Compound; System; Functional; Distance from the Fe atom to its nearest neighbour, Al (charge +1) [Å]; Distance from the Fe atom to its nearest neighbour, Al (charge 0) [Å]
B3 AlSb; interstitial Fe atom; hybrid DFT (HSE06); 2.69; 2.63